{"formula": "tetragonal Zr3Al2", "sg": "P42/mnm, #136", "xc": "r2SCAN", "volume-specific absorption cross-section σ_abs/V of a small sphere in H₂O (400–700 nm) [μm²/μm³]": 16, "volume-specific absorption cross-section σ_abs/V of a small sphere in H₂O (700–1350 nm) [μm²/μm³]": 6.7}
{"formula": "Ti2Te", "sg": "I4/mmm", "xc": "r2SCAN", "volume-specific absorption cross-section σ_abs/V of a small sphere in H₂O (400–700 nm) [μm²/μm³]": 11, "volume-specific absorption cross-section σ_abs/V of a small sphere in H₂O (700–1350 nm) [μm²/μm³]": 4.6}
{"formula": "Ba2NiRhIn4", "sg": "Amm2", "xc": "r2SCAN", "volume-specific absorption cross-section σ_abs/V of a small sphere in H₂O (400–700 nm) [μm²/μm³]": 21, "volume-specific absorption cross-section σ_abs/V of a small sphere in H₂O (700–1350 nm) [μm²/μm³]": 7.1}
{"formula": "orthorhombic Mg3Ag3Au2", "sg": "Pmmm, #47", "xc": "r2SCAN", "volume-specific absorption cross-section σ_abs/V of a small sphere in H₂O (400–700 nm) [μm²/μm³]": 17, "volume-specific absorption cross-section σ_abs/V of a small sphere in H₂O (700–1350 nm) [μm²/μm³]": 1.5}
{"formula": "hexagonal Ta3C2P", "sg": "P63/mmc, #194", "xc": "r2SCAN", "volume-specific absorption cross-section σ_abs/V of a small sphere in H₂O (400–700 nm) [μm²/μm³]": 14, "volume-specific absorption cross-section σ_abs/V of a small sphere in H₂O (700–1350 nm) [μm²/μm³]": 3.2}
{"formula": "cubic CaLa3S4", "sg": "Pm-3m, #221", "xc": "r²SCAN+rVV10", "volume-specific absorption cross-section σ_abs/V of a small sphere in H₂O (400–700 nm) [μm²/μm³]": 30, "volume-specific absorption cross-section σ_abs/V of a small sphere in H₂O (700–1350 nm) [μm²/μm³]": 27}
{"formula": "rhombohedral SrCaAu4Zn2", "sg": "R-3m, #166", "xc": "r2SCAN", "volume-specific absorption cross-section σ_abs/V of a small sphere in H₂O (400–700 nm) [μm²/μm³]": 27, "volume-specific absorption cross-section σ_abs/V of a small sphere in H₂O (700–1350 nm) [μm²/μm³]": 4.5}
{"formula": "La3NiIr2Sn3", "sg": "P-62m", "xc": "r2SCAN", "volume-specific absorption cross-section σ_abs/V of a small sphere in H₂O (400–700 nm) [μm²/μm³]": 12, "volume-specific absorption cross-section σ_abs/V of a small sphere in H₂O (700–1350 nm) [μm²/μm³]": 4.3}
{"formula": "monoclinic Zr2AuAl2", "sg": "C2/m, #12", "xc": "r2SCAN", "volume-specific absorption cross-section σ_abs/V of a small sphere in H₂O (400–700 nm) [μm²/μm³]": 17, "volume-specific absorption cross-section σ_abs/V of a small sphere in H₂O (700–1350 nm) [μm²/μm³]": 5.7}
{"formula": "CuInO3", "sg": "R3m", "xc": "r2SCAN", "volume-specific absorption cross-section σ_abs/V of a small sphere in H₂O (400–700 nm) [μm²/μm³]": 22, "volume-specific absorption cross-section σ_abs/V of a small sphere in H₂O (700–1350 nm) [μm²/μm³]": 6.9}
{"formula": "La4N3S", "sg": "R-3m", "xc": "r2SCAN", "volume-specific absorption cross-section σ_abs/V of a small sphere in H₂O (400–700 nm) [μm²/μm³]": 5.3, "volume-specific absorption cross-section σ_abs/V of a small sphere in H₂O (700–1350 nm) [μm²/μm³]": 19}
{"formula": "tetragonal ScCuIn5", "sg": "P4/mmm, #123", "xc": "r2SCAN", "volume-specific absorption cross-section σ_abs/V of a small sphere in H₂O (400–700 nm) [μm²/μm³]": 11, "volume-specific absorption cross-section σ_abs/V of a small sphere in H₂O (700–1350 nm) [μm²/μm³]": 3.7}
{"formula": "PrIr2Ge2", "sg": "P4/nmm", "xc": "r2SCAN", "volume-specific absorption cross-section σ_abs/V of a small sphere in H₂O (400–700 nm) [μm²/μm³]": 18, "volume-specific absorption cross-section σ_abs/V of a small sphere in H₂O (700–1350 nm) [μm²/μm³]": 5.4}
{"formula": "tetragonal Y2TiMnSi2", "sg": "P-4m2, #115", "xc": "r2SCAN", "volume-specific absorption cross-section σ_abs/V of a small sphere in H₂O (400–700 nm) [μm²/μm³]": 15, "volume-specific absorption cross-section σ_abs/V of a small sphere in H₂O (700–1350 nm) [μm²/μm³]": 5.4}
{"formula": "hexagonal Hf3Co2In3", "sg": "P-62m, #189", "xc": "r2SCAN", "volume-specific absorption cross-section σ_abs/V of a small sphere in H₂O (400–700 nm) [μm²/μm³]": 12, "volume-specific absorption cross-section σ_abs/V of a small sphere in H₂O (700–1350 nm) [μm²/μm³]": 4.2}
{"formula": "SrLaPtAu", "sg": "Amm2", "xc": "r2SCAN", "volume-specific absorption cross-section σ_abs/V of a small sphere in H₂O (400–700 nm) [μm²/μm³]": 19, "volume-specific absorption cross-section σ_abs/V of a small sphere in H₂O (700–1350 nm) [μm²/μm³]": 10}